DFT results

AgMo6Se8 (R-3), r2SCAN structure by PBEsol + Boltzmann transport with a constant mean free path (remark: not checked against measurements) => relative resistivity change in a transverse magnetic field (orbital effect, averaged over three axes, B times mean free path of 100 T nm) 1.6 %, relative resistivity change in a transverse magnetic field (orbital effect, averaged over three axes, B times mean free path of 1000 T nm) 46 %, three-axis-averaged longitudinal orbital magnetoresistance at Bλ = 100 T·nm 1.1 %, three-axis-averaged longitudinal orbital magnetoresistance at Bλ = 1000 T·nm 26 %
cyclo[CH(SiH3)CHCHCHCH]* → cyclo[CH(SiH2)CHCHCHCH]* + H* on the Sc/Si-terminated ScSi(010) surface (axes c < a < b) by rev-vdW-DF2 (remark: the program warned about an electronic state) => dTS(Si-H), breaking bond 2.65 angstrom, absolute value of the transition-state imaginary frequency, frozen slab 427 cm-1, net Bader charge on the adsorbate in the activated complex -1.33 e, ZPE correction to the forward barrier -0.07 eV
the reaction CH3CH(CH)NC(CH3)O* → CH3CH(C)NC(CH3)O* + H* on Co(0001) by RPBE//rev-vdW-DF2 => barrier height from the adsorbed reactant to the transition state 0.51 eV
amorphous In-Ga-Zn oxide (In:Ga:Zn = 3:2:1), O atom (neighbours Ga at 1.82 Å (which has 3 O), In at 2.14 Å (6 O), In at 2.17 Å (6 O); 2.98 Å from the defect) at an O vacancy (charge +1; the missing O was bonded to 1 In and 2 Ga; nearest metals Ga at 1.8 Å, Ga at 2.1 Å, In at 2.6 Å, Ga at 3.3 Å and Zn at 3.6 Å) by HSE06 on r2SCAN geometries (remark: not checked against measurements; a learned potential made the glass; it may ionize in a larger cell; this form is never the stable one in HSE06) => ¹⁷O isotropic hfcc -42.2 MHz, principal ¹⁷O HFCC (smallest in magnitude) -34.5 MHz, principal ¹⁷O HFCC (middle in magnitude) -34.8 MHz, oxygen-17 principal hyperfine parameter A of largest magnitude -57.4 MHz